NiPd2Pt (P4mm) was studied in DFT-r2SCAN, where its second-order elastic constant C11 equals 330 GPa, its second-order elastic constant C12 equals 123 GPa, its second-order elastic constant C13 equals 174 GPa, its second-order elastic constant C33 equals 262 GPa, its second-order elastic constant C44 equals 106 GPa and its second-order elastic constant C66 equals 64.9 GPa.
Ti3Ta2MoB4 (Amm2) was studied in DFT-r2SCAN, where its second-order elastic constant C44 equals 190 GPa, its second-order elastic constant C55 equals 187 GPa and its second-order elastic constant C66 equals 204 GPa.
Within DFT-r2SCAN, LaYW2C3 (Cm) is found to have a second-order elastic constant C11 of 278 GPa, a second-order elastic constant C12 of 113 GPa, a second-order elastic constant C13 of 117 GPa, a second-order elastic constant C22 of 243 GPa, a second-order elastic constant C23 of 71.9 GPa and a second-order elastic constant C33 of 339 GPa.
Sc5ZrIn2 (Pbam) was studied in DFT-r2SCAN, where its second-order elastic constant C44 equals 57.6 GPa, its second-order elastic constant C55 equals 59.7 GPa and its second-order elastic constant C66 equals 28.0 GPa.
Within DFT-r2SCAN, La8Cu3O16 (P1, no. 1) is found to have a second-order elastic constant C11 of 256 GPa, a second-order elastic constant C12 of 110 GPa, a second-order elastic constant C13 of 109 GPa, a second-order elastic constant C22 of 241 GPa, a second-order elastic constant C23 of 63.6 GPa and a second-order elastic constant C33 of 251 GPa.
Within DFT-r2SCAN, C15 YIr2 is found to have a second-order elastic constant C11 of 309 GPa, a second-order elastic constant C12 of 166 GPa and a second-order elastic constant C44 of 108 GPa.
Within r²SCAN+rVV10, AgCuIn2Te2Se2 (C2, no. 5) is found to have a second-order elastic constant C44 of 21.6 GPa, a second-order elastic constant C55 of 10.0 GPa, a second-order elastic constant C66 of 24.2 GPa, a second-order elastic constant C15 of -0.3 GPa, a second-order elastic constant C25 of -0.2 GPa and a second-order elastic constant C35 of 0.6 GPa.
CaScPt2Al (I-4m2, no. 119) was studied in DFT-r2SCAN, where its second-order elastic constant C11 equals 124 GPa, its second-order elastic constant C12 equals 86.0 GPa, its second-order elastic constant C13 equals 85.1 GPa, its second-order elastic constant C33 equals 177 GPa, its second-order elastic constant C44 equals 21.2 GPa and its second-order elastic constant C66 equals 51.3 GPa.
Sr5Mg4 (C2/m) was studied in DFT-r2SCAN, where its second-order elastic constant C44 equals 13.6 GPa, its second-order elastic constant C55 equals 6.3 GPa, its second-order elastic constant C66 equals 13.3 GPa, its second-order elastic constant C15 equals -1.1 GPa, its second-order elastic constant C25 equals 0.2 GPa and its second-order elastic constant C35 equals -2.4 GPa.
MoGa12 (Im-3m, no. 229) was studied in DFT-r2SCAN, where its second-order elastic constant C11 equals 157 GPa, its second-order elastic constant C12 equals 48.3 GPa and its second-order elastic constant C44 equals 61.0 GPa.
Within r²SCAN+rVV10, Y6SiTe3Se2 (C2/m, no. 12) is found to have a second-order elastic constant C11 of 125 GPa, a second-order elastic constant C12 of 36.4 GPa, a second-order elastic constant C13 of 51.8 GPa, a second-order elastic constant C22 of 125 GPa, a second-order elastic constant C23 of 51.7 GPa and a second-order elastic constant C33 of 115 GPa.
ZrOTe (P4/nmm, no. 129) was studied in r²SCAN+rVV10, where its second-order elastic constant C11 equals 217 GPa, its second-order elastic constant C12 equals 63.1 GPa, its second-order elastic constant C13 equals 13.8 GPa, its second-order elastic constant C33 equals 44.7 GPa, its second-order elastic constant C44 equals 18.7 GPa and its second-order elastic constant C66 equals 63.2 GPa.
Within DFT-r2SCAN, Sc2GaSn3 (I41/amd) is found to have a second-order elastic constant C11 of 129 GPa, a second-order elastic constant C12 of 71.2 GPa, a second-order elastic constant C13 of 34.9 GPa, a second-order elastic constant C33 of 116 GPa, a second-order elastic constant C44 of 43.9 GPa and a second-order elastic constant C66 of 72.5 GPa.
BaAgNiF6 (C2) was studied in r²SCAN+U, where its second-order elastic constant C44 equals 28.7 GPa, its second-order elastic constant C55 equals 27.3 GPa, its second-order elastic constant C66 equals 3.5 GPa, its second-order elastic constant C15 equals 8.5 GPa, its second-order elastic constant C25 equals -10.3 GPa and its second-order elastic constant C35 equals 0.3 GPa.
Within DFT-r2SCAN, Ba2CaRuO6 (Fm-3m, no. 225) is found to have a second-order elastic constant C11 of 223 GPa, a second-order elastic constant C12 of 72.2 GPa and a second-order elastic constant C44 of 51.7 GPa.
Within DFT-r2SCAN, La5Al (C2/m, no. 12) is found to have a second-order elastic constant C11 of 41.8 GPa, a second-order elastic constant C12 of 11.5 GPa, a second-order elastic constant C13 of 13.8 GPa, a second-order elastic constant C22 of 50.5 GPa, a second-order elastic constant C23 of 21.6 GPa and a second-order elastic constant C33 of 43.0 GPa.